First-principles data

Q: What does DFT (LDA) give for KVSO6 (space group P212121) (+5.4% shear strain between [100] and [010])?
A: The electron effective mass is 1.84 m0.

Q: What does SevenNet-l3i5 (machine-learned potential) give for orthorhombic Ge2HfO8Si (space group Pmmm, orthorhombic)?
A: The lowest optical phonon frequency at Γ (imaginary shown as negative) is 83.12 cm-1.

Task: estimate the DFT-r2SCAN result for HfTi3N4 (space group Cmmm) (+2% biaxial strain in the (100) plane).
Answer: DOS near EF (about ±0.2 eV) 0.419 states/eV per atom, ΔE vs. the undeformed cell 14.02 meV/atom and avg. in-plane stress (+ = tension) 11.07 GPa

Task: estimate the DFT-HSE06 result for ScGaGeSiO7 (space group P1) (-1% biaxial strain in the (001) plane).
Answer: computed energy gap 5.90 eV